DFT results

formula; space group; method; remark; result; experiment
GaIr6Ru; P4/mmm; DFT (r2SCAN); -; "colour CIELAB (L*) 89; colour CIELAB (a*) -1; colour CIELAB (b*) 2; colour CIELAB (C*) 2"; -
AuGeTe; Pca21; DFT (r2SCAN); -; "unscreened plasma energy of free electrons 3.86 eV; least unscreened plasma energy over polarisations 3.58 eV; lowest plasmon 15.88 eV; plasmonic quality −ε1/ε2 at 633 nm 0.03; sunlight absorbed by an opaque piece 42 %; daylight through a 10 nm film 19 %"; -
Al2PtCa; Cmcm; DFT (r2SCAN); -; "reflectance (450 nm) 46 %; reflectance (550 nm) 45 %; reflectance (633 nm) 55 %; reflectance (650 nm) 56 %"; -
ZnPtNiTi; I-4m2; DFT (r2SCAN); -; "shear modulus 66.6 GPa; Young's modulus 179 GPa; Poisson ratio 0.35; density 11.3 g/cm³; hydrostatic bulk modulus 194 GPa; universal anisotropy index 2.8"; -
Al2Pt4HfSc; P-6m2; DFT (r2SCAN); -; "states at the Fermi level per eV per atom of its element (Sc 3d) 0.69; states at the Fermi level per eV per atom of its element (Hf 5d) 0.71; states at the Fermi level per eV per atom of its element (Pt 5d) 0.18; states at the Fermi level per eV per atom of its element (Al 3p) 0.74"; -
Fe4CrTi5; P4/mmm; DFT (r2SCAN); -; "elastic constant (C11) 379 GPa; elastic constant (C12) 86.6 GPa; elastic constant (C13) 94.6 GPa; elastic constant (C33) 344 GPa; elastic constant (C44) 88.4 GPa; elastic constant (C66) 82.8 GPa"; -
ZnFeTi4; P4/mmm; DFT (r2SCAN); -; "nearest neighbours (Ti–Fe) 2.56 Å; nearest neighbours (Ti–Zn) 2.76 Å"; -
CrKP2Se5S2; C2; r2SCAN+rVV10; -; "nearest neighbours (P–S) 2.02 Å; nearest neighbours (P–Se) 2.18 Å; nearest neighbours (Cr–S) 2.41 Å; nearest neighbours (K–Se) 3.29 Å"; -
Te2I; Pnma; r2SCAN+rVV10; -; "energy above hull 0.0 meV/atom; cohesive energy 2.22 eV/atom; density 5.71 g/cm³; formation energy with spin-orbit coupling -0.063 eV/atom"; density = 5.86 g/cm³ (single crystal, observed density, direct density measurement)
Ga2Au2ZrMg; P-6m2; DFT (r2SCAN); -; volume 18.1 Å³ per atom; -
SnWO4 (stannous tungstate); P21/c; DFT (r2SCAN); -; elastic constant (C46) 5.0 GPa; -
C10H8N6Se2Zn; Cmce; r2SCAN+rVV10; -; "nearest neighbours (C–H) 1.08 Å; nearest neighbours (C–N) 1.18 Å; nearest neighbours (C–Se) 1.76 Å; nearest neighbours (Zn–N) 2.02 Å"; -
CoGaCrO4; P4122; r2SCAN+U; -; "hole mass (in the ab plane) 7.2 m_e; hole mass (along c) 6.0 m_e"; -
Mg5SrGe3; Cmcm; DFT (r2SCAN); -; "absorption of a small sphere in water (400 to 700 nm) 8.0 μm²/μm³; absorption of a small sphere in water (700 to 1350 nm) 1.1 μm²/μm³"; -
Rb3At2Br; Immm; r2SCAN+rVV10; -; calculated band gap 3.62 eV; -
AlZnZr; Imma; DFT (r2SCAN); -; calculated band gap 0.00 eV; -
In3AgSc6; P21/m; DFT (r2SCAN); -; "mean Bader basin volume (Sc) 14.3 Å³; mean Bader basin volume (Ag) 33.8 Å³; mean Bader basin volume (In) 34.8 Å³"; -
Nb6VAl; Cmmm; DFT (r2SCAN); -; "nearest neighbours (Nb–V) 2.75 Å; nearest neighbours (Nb–Nb) 2.81 Å; nearest neighbours (Nb–Al) 2.82 Å"; -
InPtRh2B; P4/mmm; DFT (r2SCAN); metallic, and in good metals electrons carry most of the heat; "bulk over shear modulus 2.80; longitudinal sound speed 5.04 km/s; transverse sound speed 2.48 km/s; mean sound speed 2.78 km/s; Debye temperature 342 K; minimum lattice thermal conductivity 0.95 W/(m K)"; -
Ca8As5H; I-4; hybrid DFT (HSE06); -; calculated band gap 1.96 eV; -
InRu2La6; C2/m; DFT (r2SCAN); -; formation energy -0.34 eV per atom; -
EuOI (europium oxyiodide); P4/nmm; r2SCAN+rVV10; -; "states at the Fermi level per eV per atom of its element (Eu 5d) 0.036; states at the Fermi level per eV per atom of its element (Eu 4f) 1.23; states at the Fermi level per eV per atom of its element (O 2p) 0.17; states at the Fermi level per eV per atom of its element (I 5p) 0.59"; -
GaPdNi3La; P2/m; DFT (r2SCAN); -; "electrons per atom (filled shells, La 5d) 2.3; band centre from the Fermi level (filled shells, La 5d) -2.90 eV; electrons per atom (filled shells, La 4f) 0.2; band centre from the Fermi level (filled shells, La 4f) -2.00 eV; electrons per atom (filled shells, Ni 3d) 8.9; band centre from the Fermi level (filled shells, Ni 3d) -1.76 eV"; -
Zn4MgSr2Si3; P-4m2; DFT (r2SCAN); -; "states at the Fermi level per eV per atom of its element (Sr 4d) 0.35; states at the Fermi level per eV per atom of its element (Zn 3d) 0.011; states at the Fermi level per eV per atom of its element (Si 3p) 0.30"; -
Al3CoY; Pnma; DFT (r2SCAN); -; bulk modulus 101 GPa; -
Zr2TiPd3; Cmmm; DFT (r2SCAN); -; "permittivity at 633 nm (ε1) -5.6; permittivity at 633 nm (ε2) 14"; -
Pt12Ni6Mn; R-3; DFT (r2SCAN); -; "quadrupole coupling size (Ni) 10.4 MHz; highest NQR line (Ni) 5.40 MHz"; -
BiPbIO6; P312; DFT (r2SCAN); -; distance to the next valence band 0.89 eV; -
GaIn2Co2; Immm; DFT (r2SCAN); -; "mean Bader basin volume (Co) 14.2 Å³; mean Bader basin volume (In) 18.6 Å³; mean Bader basin volume (Ga) 14.9 Å³"; -
Al2GeSe4; Cccm; r2SCAN shifted to the HSE06 gap; -; "refractive index at long wavelengths 2.98; electronic permittivity 8.90; refractive index at 589 nm 3.49; birefringence at long wavelengths 0.190; birefringence at 589 nm 0.451; onset of direct absorption at 1 per μm 2.38 eV"; -
CeLaLi2O2Se2; P4mm; DFT (r2SCAN); -; "quadrupole coupling size (La) 47.0 MHz; highest NQR line (La) 10.1 MHz; field gradient Vzz (O) -0.59 ×10²¹ V/m²; field gradient's asymmetry (O) 0.51; quadrupole coupling size (O) 0.362 MHz; highest NQR line (O) 0.104 MHz"; -
NbRh2Al3; P4/mmm; DFT (r2SCAN); -; "unscreened plasma energy of free electrons 4.38 eV; least unscreened plasma energy over polarisations 4.09 eV; lowest plasmon 19.37 eV; plasmonic quality −ε1/ε2 at 633 nm 0.12; sunlight absorbed by an opaque piece 43 %; daylight through a 10 nm film 26 %"; -